Calculated properties

Compound  Space group  System  Functional  Remark  Result
Sr6Rh2Pt  P-31m, No. 162  -  r²SCAN  -  elastic constant (C11) 45.0 GPa; elastic constant (C12) 24.9 GPa; elastic constant (C13) 22.4 GPa; elastic constant (C33) 43.0 GPa; elastic constant (C44) 15.1 GPa; elastic constant (C15) 2.8 GPa
Au2AsTe  Cm, No. 8  -  r2SCAN+rVV10  -  mean interband ε2 from 800 to 2500 nm 19
CaIrTeO6  P-31c, No. 163  -  r²SCAN  -  distance to the next valence band of its spin 0.16 eV
Y3CuGa3  C2/m  -  r²SCAN  -  electrons per atom (filled shells, Y 4d) 2.0; band centre from the Fermi level (filled shells, Y 4d) -1.87 eV; electrons per atom (filled shells, Cu 3d) 9.7; band centre from the Fermi level (filled shells, Cu 3d) -3.18 eV; electrons per atom (filled shells, Ga 4s) 1.1; band centre from the Fermi level (filled shells, Ga 4s) -6.35 eV
CsRbAu2  Amm2, No. 38  -  r²SCAN  -  electron mass (along c) 0.21 m_e; electron mass (along a) 0.27 m_e; electron mass (along b) 0.40 m_e
BaSnS3  Pnma, No. 62  -  r2SCAN+rVV10  -  field gradient Vzz (Ba) -7.90 ×10²¹ V/m²; field gradient's asymmetry (Ba) 0.15; quadrupole coupling size (Ba) 45.1 MHz; highest NQR line (Ba) 22.6 MHz; field gradient Vzz (Sn) -8.34 ×10²¹ V/m²; field gradient's asymmetry (Sn) 0.51
CsAgNpS3  Cmcm, No. 63  -  r2SCAN+rVV10  -  bulk modulus 36 GPa
TbTaO4 (terbium orthotantalate)  C2/c, No. 15  -  r²SCAN  4f levels left out  gap slope with pressure -0.3 meV/GPa; calculated gap slope with log volume 0.06 eV; calculated least direct gap slope with log volume 0.69 eV; hydrostatic bulk modulus 164 GPa
Li2In2Se3S  C2, No. 5  -  r2SCAN+rVV10  -  formation energy -1.0 eV per atom
Sc2Sn  Pnma  -  r²SCAN  -  mean Bader basin volume (Sc) 15.0 Å³; mean Bader basin volume (Sn) 38.9 Å³
Na4Np3ZrS8  R-3m  237Np Mössbauer spectrum  r²SCAN  -  isomer shift against NpAl2 (Np) 20 mm/s
Co3Ni  P-6m2, No. 187  -  r²SCAN  -  formation energy 0.0 eV per atom
LaMgSn  P4/nmm, No. 129  -  r²SCAN  -  formation energy -0.7 eV per atom
C5H9BCl3CuNO3  Cc, No. 9  -  HSE06  -  calculated least direct gap 3.42 eV
Ca2RhPt3As4  P-4m2  -  r²SCAN  -  electrons per atom (filled shells, As 4p) 3.7; band centre from the Fermi level (filled shells, As 4p) -4.47 eV
K4SiO4 (tetrapotassium orthosilicate)  P2_1/c, No. 14  -  r²SCAN  -  electron density of states mass 0.50 m_e; effective density of conduction states at 300 K 8.8e+18 per cm³; distance to the next conduction band 1.32 eV; hole mass 20 m_e; hole density of states mass 18 m_e; effective density of valence states at 300 K 2e+21 per cm³